Calculated properties

orthorhombic MgHg₄STe₄ [Imm2, no. 44] by MACE-MPA-0 (machine-learned potential) → lowest optical phonon at the zone centre (negative if imaginary) 18.68 cm⁻¹
tetragonal Cu₃ZnGa₂ [P4/mmm, no. 123], cell parameters taken from Ir₃ZnGa₂ by PET-OMat-S (machine-learned potential) → lowest optical phonon at the zone centre (negative if imaginary) 58.91 cm⁻¹
trigonal BaGe₂ [P3̄m1, no. 164] by GAM → lowest optical phonon at the zone centre (negative if imaginary) 83.21 cm⁻¹
tetragonal AlCdPt₂In₂ [P4̄m2, no. 115] by r2SCAN → lowest optical phonon at the zone centre (negative if imaginary) 70.85 cm⁻¹